Relaxed structures from a DFT study of one H2O molecule in amorphous Nb2O5

They can include metastable forms, forms that only their symmetry keeps from distorting, and reference structures, such as a clean host or a free molecule. Many lattices were held, and may come from another functional. Learned potentials proposed many of the starting structures, and made any amorphous part.

A cell of the film with one added H2O (2 H, 30 Nb and 76 O atoms), relaxed in r2SCAN+rVV10:
108
Lattice="11.51 -0.0138 0.5725 -0.0095 10.7479 0.6406 0.5719 0.6494 11.3502" pbc="T T T"
O 5.173 1.598 0.393
Nb 3.137 1.682 0.371
O 10.026 1.455 0.703
O 0.335 3.577 0.665
O 5.381 5.47 0.682
Nb 2.369 6.634 0.795
O 10.221 5.422 0.897
H 11.472 2.679 1.023
Nb 5.65 3.287 1.035
Nb 10.016 7.337 0.991
O 3.7 3.364 1.126
O 3.957 7.722 1.393
O 7.418 2.6 1.512
O 1.858 1.181 1.639
O 0.687 6.91 1.661
O 8.183 10.563 1.925
H 11.329 3.859 2.013
Nb 8.877 1.653 2.227
O 3.078 5.687 2.256
O 6.334 7.54 2.488
Nb 6.677 9.514 2.529
Nb 4.892 6.342 2.711
O 5.769 4.514 2.752
O 9.512 3.34 2.937
O 9.835 7.585 2.914
O 0.895 9.349 3.038
Nb 0.847 0.511 3.131
O 10.708 0.802 3.088
O 5.389 2.178 3.307
O 5.486 10.439 3.511
O 8.203 5.818 3.768
O 2.942 0.391 3.895
O 8.274 1.008 3.897
Nb 11.645 7.743 3.946
O 4.177 7.734 4.027
O 0.872 2.2 4.118
O 7.807 8.999 4.077
Nb 4.594 0.671 4.421
Nb 9.196 4.328 4.5
Nb 5.622 3.687 4.573
O 10.953 4.825 4.625
O 1.267 6.941 4.56
O 5.001 5.596 4.667
Nb 8.451 7.416 4.756
O 7.425 3.307 4.943
O 4.152 2.542 5.234
O 10.204 8.135 5.325
O 1.778 4.496 5.456
O 0.454 10.271 5.502
O 6.741 7.33 5.748
Nb 4.855 7.402 5.717
O 6.449 0.607 5.771
Nb 8.276 1.249 5.814
O 9.771 2.812 5.758
O 4.776 9.423 5.844
Nb 11.767 3.342 5.967
O 8.93 5.905 6.195
Nb 1.298 6.103 6.386
O 5.537 3.934 6.634
O 4.164 0.657 6.662
O 3.27 6.586 6.689
O 0.369 7.705 6.789
O 0.649 2.39 6.938
O 9.369 10.604 6.915
Nb 4.476 2.552 7.266
O 11.158 5.081 7.28
Nb 10.912 9.333 7.267
O 7.888 1.958 7.573
Nb 5.402 9.88 7.697
O 2.863 3.221 7.797
O 4.959 7.958 7.809
Nb 9.396 5.883 8.074
O 9.412 8.033 8.154
O 7.177 9.592 8.226
O 1.652 5.913 8.399
O 8.555 4.29 8.453
O 2.479 8.567 8.683
O 5.55 2.274 8.829
Nb 1.349 2.382 8.764
Nb 3.349 6.807 8.773
O 11.554 9.845 8.91
O 4.788 5.555 8.998
O 1.875 0.581 9.122
Nb 7.38 2.882 9.135
O 7.737 6.606 9.193
O 4.798 10.131 9.457
O 11.03 1.477 9.578
O 10.517 5.96 9.619
Nb 8.207 8.703 9.57
Nb 1.349 9.497 9.832
O 11.933 3.805 10.136
Nb 6.08 6.385 10.182
O 8.927 10.272 10.214
O 8.335 1.942 10.324
O 2.708 2.77 10.265
O 4.298 7.535 10.418
O 6.718 4.389 10.463
O 6.549 8.311 10.481
O 2.372 6.1 10.693
Nb 9.939 0.751 10.786
Nb 11.941 5.581 10.798
O 11.932 7.77 10.876
O 2.579 9.103 11.309
Nb 4.839 9.678 11.305
O 9.042 8.045 11.439
O 11.122 9.929 11.828
O 3.997 11.193 11.881
O 6.434 10.238 12.141

A cell of the film with one added H2O (2 H, 30 Nb and 76 O atoms), relaxed in r2SCAN+rVV10:
108
Lattice="11.51 -0.0138 0.5725 -0.0095 10.7479 0.6406 0.5719 0.6494 11.3502" pbc="T T T"
O 5.182 1.577 0.421
Nb 3.153 1.697 0.392
O 10.013 1.42 0.703
O 5.416 5.44 0.683
Nb 2.373 6.651 0.741
O 10.49 5.357 0.953
Nb 10.114 7.291 1.009
Nb 5.697 3.254 1.051
O 3.728 3.394 1.077
O 4.006 7.697 1.362
O 7.467 2.574 1.452
O 1.814 1.369 1.677
O 0.729 7.025 1.659
O 8.245 10.521 1.89
Nb 8.956 1.696 2.22
O 3.104 5.716 2.212
O 6.412 7.513 2.378
Nb 6.743 9.46 2.399
O 5.769 4.487 2.736
Nb 4.963 6.347 2.664
O 9.434 3.392 2.949
O 9.885 7.611 2.918
H 3.136 4.232 2.983
O 10.717 0.885 3.142
O 0.903 9.458 3.069
Nb 0.874 0.623 3.169
O 5.405 2.119 3.209
Nb 0.15 7.854 3.359
O 5.482 10.336 3.357
O 8.189 5.897 3.746
O 2.973 0.403 3.828
O 3.361 3.743 3.805
O 8.232 1.013 3.875
O 4.228 7.746 3.96
O 7.838 9.018 4.009
Nb 4.693 0.561 4.224
O 0.823 2.186 4.33
H 2.675 4.001 4.485
Nb 9.034 4.342 4.498
O 1.261 6.939 4.508
Nb 5.446 3.664 4.552
O 5.183 5.685 4.633
O 10.812 4.776 4.733
Nb 8.451 7.476 4.765
O 7.298 3.333 4.915
O 10.211 8.157 5.346
O 4.413 2.197 5.365
O 1.662 4.48 5.507
O 0.439 10.302 5.519
O 6.406 0.393 5.669
Nb 4.868 7.405 5.674
Nb 8.199 1.208 5.766
O 9.629 2.775 5.79
O 6.768 7.484 5.774
O 4.663 9.414 5.823
Nb 11.55 3.36 6.068
O 8.806 5.888 6.19
Nb 1.295 6.163 6.345
O 5.293 4.024 6.57
O 3.27 6.579 6.618
O 0.434 7.781 6.776
O 9.331 10.618 6.924
O 4.196 0.605 7.054
O 0.42 2.61 7.132
O 11.098 5.215 7.276
Nb 10.903 9.365 7.264
Nb 4.453 2.547 7.355
O 7.638 1.952 7.486
O 2.757 3.12 7.738
Nb 5.382 9.88 7.669
O 4.94 7.933 7.777
Nb 9.324 5.881 8.021
O 9.429 8.008 8.135
O 7.166 9.572 8.279
O 8.574 4.231 8.426
O 1.675 5.92 8.357
Nb 3.393 6.803 8.734
O 2.512 8.58 8.661
Nb 1.326 2.402 8.881
O 5.495 2.425 8.937
O 11.57 9.887 8.908
O 4.784 5.522 8.972
Nb 7.384 2.866 9.129
O 7.703 6.571 9.121
O 1.907 0.603 9.151
O 4.938 10.021 9.542
O 11.067 1.462 9.648
O 10.443 5.955 9.623
Nb 8.196 8.659 9.562
Nb 1.374 9.52 9.787
O 0.519 3.82 9.89
O 2.798 2.785 10.244
Nb 6.086 6.336 10.185
O 8.975 10.184 10.244
O 8.354 1.868 10.258
O 4.324 7.495 10.389
O 6.765 4.372 10.463
O 6.621 8.214 10.552
Nb 11.924 5.656 10.666
O 2.378 6.071 10.716
Nb 9.946 0.685 10.813
O 11.968 7.796 10.814
O 2.628 9.111 11.272
Nb 4.829 9.707 11.336
O 9.151 7.933 11.457
O 11.167 9.895 11.854
O 6.498 10.274 12.047
O 3.976 11.193 12.005

A cell of the film with one added H2O (2 H, 30 Nb and 76 O atoms), relaxed in r2SCAN+rVV10:
108
Lattice="11.51 -0.0138 0.5725 -0.0095 10.7479 0.6406 0.5719 0.6494 11.3502" pbc="T T T"
Nb 3.307 1.659 0.315
O 5.298 5.451 0.614
O 9.953 1.412 0.758
H 7.832 5.597 0.781
Nb 2.344 6.672 0.755
Nb 5.877 3.39 0.92
O 7.789 4.627 0.888
O 10.491 5.417 0.96
Nb 10.122 7.372 0.994
O 4.006 3.145 1.328
O 3.966 7.708 1.37
H 8.481 4.361 1.527
O 1.907 1.3 1.591
O 7.284 2.28 1.557
O 0.694 7.064 1.638
O 8.226 10.428 1.974
O 3.045 5.659 2.183
Nb 8.864 1.527 2.346
O 6.319 7.46 2.447
Nb 6.66 9.43 2.504
Nb 4.853 6.281 2.701
O 5.77 4.472 2.757
O 9.265 3.356 2.894
O 9.846 7.628 2.901
O 0.889 9.46 3.024
Nb 0.921 0.624 3.069
O 10.735 0.923 3.11
O 5.454 10.387 3.435
O 5.536 2.053 3.462
O 8.238 5.83 3.737
O 2.952 0.356 3.824
Nb 11.625 7.858 3.935
O 8.293 0.936 4.017
O 4.174 7.702 3.999
O 7.739 8.948 4.113
O 0.927 2.159 4.266
Nb 4.597 0.612 4.418
Nb 9.139 4.296 4.515
O 1.218 6.951 4.492
Nb 5.595 3.627 4.585
O 10.916 4.722 4.631
O 4.951 5.559 4.649
Nb 8.437 7.398 4.774
O 7.404 3.306 5.04
O 4.053 2.506 5.184
O 10.178 8.145 5.337
O 1.744 4.519 5.457
O 0.425 10.31 5.456
Nb 4.846 7.361 5.697
O 9.742 2.792 5.796
O 6.725 7.253 5.761
O 4.839 9.387 5.807
O 6.393 0.646 5.857
Nb 8.255 1.292 5.975
Nb 11.737 3.364 6.013
O 8.857 5.838 6.178
Nb 1.247 6.155 6.338
O 4.063 0.568 6.599
O 5.44 3.888 6.613
O 3.236 6.616 6.67
O 0.46 7.813 6.758
O 9.366 10.639 7.025
O 0.532 2.596 7.111
Nb 4.372 2.483 7.189
O 11.108 5.194 7.253
Nb 10.939 9.404 7.255
O 7.859 1.919 7.701
Nb 5.392 9.879 7.681
O 2.81 3.207 7.809
O 4.96 7.95 7.795
Nb 9.234 5.78 8.059
O 9.486 8.038 8.182
O 7.177 9.573 8.224
O 8.438 4.206 8.448
O 1.609 5.936 8.363
O 5.49 2.084 8.664
Nb 3.308 6.848 8.738
O 2.488 8.62 8.661
Nb 1.347 2.451 8.885
O 11.626 9.959 8.892
O 4.726 5.584 8.955
O 7.672 6.649 9.054
O 1.948 0.672 9.169
Nb 7.181 2.798 9.312
O 4.796 10.125 9.449
Nb 8.254 8.708 9.525
O 10.385 5.87 9.629
O 11.079 1.514 9.668
Nb 1.363 9.584 9.804
O 0.568 3.839 9.952
Nb 6.028 6.433 10.106
O 8.384 1.922 10.332
O 2.893 2.875 10.281
O 6.758 4.535 10.305
O 8.973 10.217 10.254
O 4.289 7.585 10.379
O 6.581 8.303 10.491
Nb 11.893 5.681 10.664
O 2.373 6.123 10.686
Nb 9.94 0.774 10.845
O 11.943 7.823 10.776
O 5.916 2.473 11.151
O 2.616 9.163 11.27
Nb 4.886 9.635 11.279
O 9.123 7.92 11.468
O 11.188 9.924 11.84
O 4.115 11.191 11.956
O 6.489 10.227 12.093

A cell of the film with one added H2O (2 H, 30 Nb and 76 O atoms), relaxed in r2SCAN+rVV10:
108
Lattice="11.51 -0.0138 0.5725 -0.0095 10.7479 0.6406 0.5719 0.6494 11.3502" pbc="T T T"
H 0.274 0.372 0.294
Nb 3.069 1.875 0.46
O 1.083 0.05 0.734
O 10.002 1.459 0.697
O 5.571 5.549 0.727
Nb 2.368 6.779 0.686
O 5.063 1.638 0.978
Nb 5.717 3.346 0.994
H 1.347 9.932 0.992
Nb 10.077 7.181 1.062
O 7.958 0.167 1.31
O 9.779 9.179 1.305
O 3.975 7.813 1.358
O 7.498 2.853 1.455
O 0.729 7.136 1.585
O 2.129 1.893 2.047
O 3.064 5.739 2.084
Nb 8.929 1.816 2.204
O 6.284 7.555 2.556
Nb 6.674 9.551 2.567
O 5.372 4.324 2.736
Nb 4.866 6.338 2.681
Nb 0.957 0.55 2.991
O 9.473 3.473 2.98
O 10.824 0.985 3.051
O 9.922 7.125 3.05
O 0.944 9.281 3.301
Nb 0.157 7.665 3.417
O 5.61 1.986 3.614
O 5.477 10.262 3.663
O 8.084 8.974 3.786
O 2.965 0.323 3.889
O 8.371 1.058 3.859
O 8.011 5.722 3.869
O 4.05 7.664 4.017
O 0.852 2.017 4.374
O 1.305 6.668 4.434
Nb 4.576 0.612 4.563
Nb 9.131 4.294 4.614
O 5.17 5.638 4.64
Nb 5.556 3.617 4.654
Nb 8.438 7.383 4.672
O 10.926 4.671 4.804
O 7.382 3.283 5.036
O 4.051 2.534 5.301
O 10.221 8.114 5.315
O 0.399 10.323 5.397
O 1.748 4.331 5.592
O 6.77 7.55 5.636
Nb 4.841 7.393 5.664
Nb 8.255 1.149 5.757
O 9.704 2.728 5.821
O 4.624 9.352 5.934
Nb 11.689 3.222 6.073
O 8.921 5.918 6.179
Nb 1.365 6.048 6.324
O 6.568 10.979 6.302
O 0.508 7.703 6.648
O 4.403 0.655 6.697
O 5.468 3.92 6.689
O 3.32 6.543 6.655
O 9.383 10.56 6.91
Nb 10.939 9.306 7.104
O 0.359 2.381 7.217
O 11.155 5.122 7.341
Nb 4.44 2.533 7.389
O 7.695 1.907 7.484
Nb 5.552 9.743 7.711
O 5.094 7.843 7.825
O 2.801 3.142 7.901
Nb 9.444 5.875 8.013
O 9.483 7.981 8.102
O 1.733 5.788 8.329
O 7.307 9.502 8.298
O 8.65 4.24 8.425
O 2.383 0.598 8.649
O 2.565 8.501 8.589
O 11.698 9.879 8.707
Nb 3.434 6.726 8.773
Nb 1.306 2.203 8.875
O 5.524 2.376 8.961
O 4.837 5.496 9.008
Nb 7.438 2.862 9.072
O 7.779 6.549 9.161
Nb 1.503 9.674 9.528
O 4.968 10.115 9.452
O 10.59 6.189 9.598
Nb 8.344 8.58 9.619
O 11.612 0.735 10.202
O 8.429 1.866 10.192
O 11.708 3.692 10.192
Nb 6.147 6.377 10.209
O 9.145 10.137 10.264
O 2.396 2.732 10.415
O 6.813 4.37 10.449
O 4.362 7.494 10.395
Nb 11.976 5.462 10.53
O 6.667 8.269 10.503
O 2.299 6.263 10.584
O 11.853 8.403 11.039
O 4.141 0.681 11.152
O 2.707 9.307 11.219
Nb 4.858 9.838 11.316
O 9.143 7.73 11.418
O 4.33 4.251 11.712
Nb 9.837 11.315 11.686
O 6.503 10.262 12.146
O 11.246 5.958 12.185

A cell of the film with one added H2O (2 H, 30 Nb and 76 O atoms), relaxed in r2SCAN+rVV10:
108
Lattice="11.51 -0.0138 0.5725 -0.0095 10.7479 0.6406 0.5719 0.6494 11.3502" pbc="T T T"
O 5.273 1.631 0.399
Nb 3.231 1.671 0.374
O 9.941 1.539 0.64
O 5.427 5.531 0.608
Nb 2.266 6.811 0.72
Nb 5.714 3.373 0.927
O 3.71 3.392 0.988
Nb 10.011 7.269 1.028
O 9.534 9.217 1.219
O 7.912 0.28 1.305
O 3.933 7.807 1.312
O 7.465 2.899 1.432
O 0.707 7.328 1.619
O 1.982 1.189 1.692
O 3.001 5.771 2.081
Nb 8.959 1.927 2.191
H 2.39 9.41 2.183
O 6.239 7.6 2.488
Nb 6.647 9.671 2.482
Nb 4.862 6.377 2.605
O 5.577 4.488 2.696
O 9.347 3.658 2.9
Nb 0.792 0.571 3.044
O 9.935 7.339 3.044
O 10.891 1.524 3.079
O 2.129 9.128 3.081
O 11.356 9.853 3.174
O 5.452 2.128 3.389
H 2.937 8.648 3.498
O 5.342 10.386 3.481
O 8.427 1.109 3.824
O 8.033 5.81 3.792
O 7.925 9.045 3.795
Nb 11.545 8.195 3.937
O 2.871 0.521 3.97
O 4.011 7.737 3.967
Nb 4.546 0.716 4.456
O 1.139 6.967 4.473
Nb 5.561 3.722 4.559
Nb 9.104 4.352 4.598
O 5.053 5.698 4.597
Nb 8.384 7.443 4.636
O 0.71 1.752 4.68
O 10.921 4.573 4.775
O 7.348 3.303 4.952
O 0.448 9.723 5.006
O 4.077 2.626 5.228
O 10.064 8.114 5.353
O 6.574 0.296 5.547
O 1.663 4.328 5.525
O 6.709 7.545 5.642
Nb 8.274 1.162 5.726
Nb 4.809 7.449 5.651
O 9.63 2.772 5.847
O 4.613 9.426 5.827
Nb 11.607 3.201 6.146
O 8.839 5.9 6.128
Nb 1.306 6.109 6.134
O 4.416 0.747 6.61
O 5.447 4.021 6.628
O 3.224 6.601 6.58
O 0.385 7.645 6.828
O 9.48 10.62 6.826
Nb 10.937 9.228 7.146
Nb 4.406 2.634 7.294
O 11.081 5.139 7.269
O 7.654 1.895 7.458
Nb 5.53 9.831 7.61
O 4.996 7.917 7.733
O 2.738 3.198 7.813
O 11.747 2.501 7.938
Nb 9.388 5.852 7.967
O 9.475 8.03 8.093
O 7.268 9.536 8.214
O 1.663 5.847 8.295
O 8.578 4.235 8.376
O 2.469 8.562 8.532
O 11.771 10.03 8.544
O 2.396 0.663 8.585
Nb 3.32 6.83 8.701
Nb 1.342 2.254 8.891
O 5.464 2.403 8.869
Nb 7.372 2.855 9.04
O 4.729 5.559 8.963
O 7.709 6.596 9.055
O 4.928 10.168 9.357
O 10.478 6.087 9.593
Nb 8.329 8.64 9.58
Nb 1.51 9.769 9.592
O 8.423 1.884 10.14
Nb 6.074 6.412 10.086
O 11.642 0.738 10.195
O 9.141 10.189 10.152
O 2.684 2.682 10.324
O 4.32 7.589 10.328
O 11.911 3.722 10.401
O 6.723 4.425 10.356
O 6.609 8.312 10.427
Nb 11.965 5.537 10.505
O 2.264 6.338 10.568
Nb 9.84 0.662 10.994
O 11.736 8.526 10.986
O 2.672 9.297 11.089
Nb 4.954 9.679 11.188
O 9.089 7.748 11.347
O 4.132 11.173 11.913
O 6.565 10.223 12.029
O 11.262 6.092 12.17

A cell of the film (30 Nb and 75 O atoms), relaxed in r2SCAN+rVV10:
105
Lattice="11.51 -0.0138 0.5725 -0.0095 10.7479 0.6406 0.5719 0.6494 11.3502" pbc="T T T"
Nb 3.177 1.724 0.369
O 9.896 1.569 0.601
O 3.714 3.51 0.617
O 5.2 1.582 0.724
O 5.515 5.551 0.697
Nb 2.333 6.745 0.714
Nb 5.707 3.34 0.989
Nb 10.03 7.203 1.038
O 7.954 0.185 1.313
O 9.76 9.202 1.293
O 3.946 7.784 1.356
O 7.479 2.886 1.506
O 0.711 7.114 1.604
O 2.028 1.374 1.772
O 3.04 5.723 2.113
Nb 8.936 1.845 2.19
O 6.261 7.576 2.543
Nb 6.646 9.593 2.54
O 5.431 4.39 2.734
Nb 4.855 6.354 2.675
O 10.798 1.014 2.98
O 9.49 3.5 2.979
O 9.903 7.188 3.038
O 0.814 9.454 2.962
Nb 0.871 0.568 3.109
O 5.505 2.05 3.511
O 5.421 10.313 3.61
O 8.022 9.005 3.79
O 8.369 1.087 3.859
O 8.005 5.756 3.857
Nb 11.612 7.812 3.94
O 2.911 0.395 3.959
O 4.03 7.686 4.002
O 0.793 2.061 4.388
Nb 4.557 0.654 4.534
O 1.248 6.888 4.465
Nb 5.545 3.659 4.63
Nb 9.116 4.329 4.592
O 5.133 5.657 4.648
Nb 8.412 7.42 4.67
O 10.894 4.728 4.815
O 7.356 3.29 4.995
O 4.053 2.57 5.291
O 10.176 8.161 5.294
O 0.417 10.195 5.376
O 1.696 4.388 5.536
O 6.741 7.571 5.636
Nb 8.232 1.169 5.746
Nb 4.813 7.42 5.651
O 9.673 2.78 5.837
O 4.603 9.381 5.904
Nb 11.626 3.277 6.124
O 8.89 5.959 6.188
Nb 1.32 6.091 6.291
O 6.558 10.995 6.254
O 3.268 6.575 6.626
O 4.417 0.694 6.673
O 5.456 3.955 6.686
O 0.371 7.659 6.731
O 9.393 10.614 6.923
Nb 10.905 9.305 7.186
O 11.122 5.098 7.345
Nb 4.422 2.573 7.374
O 7.623 1.936 7.461
Nb 5.527 9.771 7.678
O 11.83 2.391 7.806
O 5.048 7.856 7.801
O 2.768 3.168 7.86
Nb 9.403 5.879 8.018
O 9.431 8.018 8.115
O 1.697 5.836 8.309
O 7.271 9.544 8.296
O 8.604 4.251 8.425
O 2.383 0.601 8.576
O 2.513 8.512 8.571
Nb 3.396 6.768 8.741
O 11.686 9.895 8.726
Nb 1.313 2.191 8.875
O 5.469 2.394 8.976
O 4.784 5.507 9.027
Nb 7.394 2.859 9.072
O 7.745 6.573 9.159
O 4.906 10.101 9.405
O 10.542 6.174 9.595
Nb 8.315 8.622 9.623
Nb 1.535 9.693 9.613
O 11.64 0.73 10.206
O 8.41 1.859 10.157
O 11.82 3.715 10.244
Nb 6.11 6.388 10.185
O 9.132 10.161 10.256
O 2.517 2.629 10.356
O 6.767 4.382 10.448
O 4.337 7.526 10.382
Nb 11.964 5.506 10.532
O 6.61 8.301 10.485
O 2.288 6.253 10.585
Nb 9.87 0.604 11.045
O 11.796 8.389 11.016
O 2.68 9.237 11.157
Nb 4.902 9.707 11.26
O 9.079 7.751 11.417
O 4.111 11.275 11.774
O 6.509 10.237 12.11
O 11.209 5.979 12.182

A cell of the film with one added H2O (2 H, 30 Nb and 76 O atoms), relaxed in r2SCAN+rVV10:
108
Lattice="11.3899 -0.5111 0.0413 -0.4884 11.5831 0.5263 0.0426 0.534 10.9137" pbc="T T T"
O 10.023 0.399 0.287
Nb 0.626 8.445 0.728
O 3.264 2.228 0.844
O 10.074 7.019 0.798
O 2.602 4.639 0.902
O 7.476 7.284 0.893
O 7.455 0.015 0.969
O -0.004 3.885 1.045
O 0.88 6.545 0.998
Nb 10.41 5.049 1.179
Nb 3.044 6.39 1.198
O 4.898 6.366 1.18
O 8.544 4.794 1.277
Nb 6.659 5.445 1.296
Nb 1.653 2.989 1.501
O 2.555 8.469 1.452
O 5.024 9.671 1.452
O 5.92 3.782 1.717
Nb 9.044 -0.185 1.913
O 9.047 9.547 1.889
O 5.649 1.261 2.254
O 0.127 8.995 2.512
O 0.769 1.525 2.577
Nb 5.401 11.01 2.76
O 3.323 10.896 2.981
O 9.106 1.27 3.062
O 10.588 5.307 3.051
O 2.81 6.325 3.127
O 2.081 3.626 3.229
O 6.678 5.875 3.222
Nb 5.582 2.816 3.414
O 8.696 7.581 3.365
O 7.163 10.399 3.58
Nb 10.169 8.592 3.821
O 4.599 4.352 4.03
O 9.92 10.497 4.073
Nb 0.453 0.762 4.243
O 7.188 2.835 4.277
Nb 2.834 4.966 4.377
O 4.292 1.836 4.452
Nb 7.387 6.834 4.608
O 5.89 8.298 4.592
O 5.049 10.773 4.695
O 9.958 3.465 4.821
Nb 2.984 10.523 4.766
O 1.062 10.754 4.812
Nb 8.88 1.965 4.992
Nb 10.643 5.293 4.986
O 10.811 7.317 5.031
O 1.061 5.407 5.111
O 3.215 8.724 5.058
O 7.71 0.306 5.219
O 8.657 5.727 5.326
O 10.412 0.845 5.374
O 1.707 1.571 5.401
O 8.245 8.613 5.628
Nb 6.825 10.146 5.577
O 3.644 6.18 5.821
Nb 4.654 7.795 6.014
Nb 3.463 1.645 6.225
O 2.955 3.768 6.285
O 6.306 6.639 6.376
O 3.19 11.393 6.519
O 8.271 2.306 6.821
O 5.372 2.405 6.803
O 5.506 9.525 6.869
O 10.631 4.983 7.025
O 10.473 9.132 7.225
O 7.818 10.139 7.515
Nb 3.141 5.059 7.646
Nb 8.781 8.399 7.554
O 3.858 7.915 7.753
O 1.731 6.337 7.924
O 8.668 6.502 7.95
O 1.532 9.651 7.862
Nb 6.741 2.306 7.968
O 3.104 1.582 8.113
O 6.661 0.418 8.212
O 4.93 5.369 8.15
O 7.593 4.283 8.272
O 0.094 0.443 8.431
Nb 9.611 4.553 8.446
Nb 6.675 6.101 8.434
Nb 2.174 8.032 8.642
O 6.862 8.043 8.644
O 10.35 2.766 8.838
Nb -0.054 10.101 8.912
Nb 6.322 10.093 8.862
O 2.802 4.013 9.105
O 9.396 8.849 9.345
O 5.281 2.813 9.422
O 0.405 8.278 9.628
O 4.577 9.817 9.615
Nb 11.113 1.312 9.725
Nb 3.602 2.323 9.869
O 7.71 2.291 10.014
O 10.203 5.297 9.971
O 6.633 5.804 10.243
O 3.027 7.646 10.255
O 7.41 10.12 10.336
O 1.749 10.198 10.379
O 4.026 0.517 10.514
O 1.28 2.314 10.469
H 7.303 3.028 10.504
H 7.596 1.507 10.642
O 10.805 9.835 10.967
Nb 3.582 10.263 11.145
Nb 8.802 8.988 11.292

A cell of the film with one added H2O (2 H, 30 Nb and 76 O atoms), relaxed in r2SCAN+rVV10:
108
Lattice="11.3899 -0.5111 0.0413 -0.4884 11.5831 0.5263 0.0426 0.534 10.9137" pbc="T T T"
O 9.858 0.345 0.18
O 3.245 2.294 0.648
O 10.074 7.037 0.79
O 7.456 7.276 0.823
Nb 0.604 8.515 0.795
O 7.273 0.04 0.948
O 2.557 4.697 1.035
O 0.914 6.604 1.048
O -0.01 3.934 1.118
O 8.495 4.812 1.119
Nb 10.354 5.097 1.178
Nb 6.596 5.494 1.232
O 4.809 6.393 1.241
Nb 1.631 3.015 1.445
Nb 2.96 6.523 1.531
O 4.957 9.56 1.524
O 5.847 3.827 1.669
O 2.491 8.52 1.683
Nb 8.859 -0.172 1.813
O 8.945 9.567 1.861
O 5.525 1.268 2.303
O 0.785 1.553 2.591
O 0.031 9.042 2.552
Nb 5.289 11.002 2.749
O 9.023 1.257 2.989
O 10.493 5.368 3.023
O 3.245 10.887 2.997
O 6.718 5.865 3.142
O 2.136 3.565 3.257
O 2.849 6.294 3.327
O 8.657 7.578 3.32
Nb 5.547 2.865 3.358
O 7.075 10.373 3.548
Nb 10.09 8.604 3.875
O 4.644 4.433 4.042
O 9.876 10.501 4.092
Nb 0.403 0.746 4.214
O 7.16 2.856 4.191
O 4.21 1.941 4.462
Nb 2.841 4.725 4.542
Nb 7.378 6.824 4.565
O 5.83 8.204 4.6
O 9.952 3.469 4.696
O 4.986 10.697 4.678
Nb 2.906 10.44 4.769
O 1.004 10.721 4.81
Nb 8.857 1.994 4.898
Nb 10.631 5.289 4.98
O 1.042 5.424 5.02
O 10.755 7.309 5.062
O 7.657 0.307 5.181
O 3.151 8.649 5.173
O 10.368 0.872 5.322
O 8.609 5.699 5.312
O 1.639 1.51 5.459
Nb 6.791 10.147 5.544
O 8.252 8.602 5.572
O 3.638 6.113 5.925
Nb 4.621 7.735 6.045
Nb 3.414 1.62 6.186
O 2.96 3.74 6.306
O 6.345 6.656 6.409
O 3.155 11.359 6.432
O 5.404 2.381 6.685
O 8.271 2.418 6.703
O 5.498 9.509 6.873
O 10.656 4.9 6.97
O 10.546 9.135 7.232
O 7.866 10.138 7.439
Nb 8.812 8.404 7.518
Nb 6.729 2.331 7.845
Nb 3.312 5.055 7.814
O 5.208 4.986 7.883
O 8.729 6.459 7.92
O 4.041 7.673 7.907
O 1.688 9.566 7.962
O 6.796 0.464 8.148
O 3.321 1.387 8.095
O 1.81 6.276 8.1
Nb 6.773 6.06 8.329
O 0.195 0.411 8.422
O 7.706 4.231 8.447
Nb 9.695 4.543 8.467
O 6.981 8.06 8.58
Nb 2.32 7.985 8.761
Nb 6.353 10.11 8.808
O 10.246 2.704 8.856
O 2.831 3.679 8.927
Nb -0.004 10.072 8.918
O 9.45 8.811 9.311
O 5.561 2.67 9.48
O 4.643 9.928 9.574
Nb 11.064 1.251 9.725
O 0.501 8.326 9.711
Nb 3.832 2.163 9.828
O 3.766 5.801 9.807
O 10.355 5.311 9.947
H 4.722 5.91 10.046
O 6.345 5.937 10.139
O 7.452 10.129 10.284
O 3.082 8.164 10.46
O 4.17 0.442 10.572
O 1.09 2.354 10.609
H 3.306 5.326 10.558
O 1.694 10.394 10.623
O 10.739 9.855 10.96
Nb 3.575 10.127 11.164
Nb 8.789 9.014 11.254
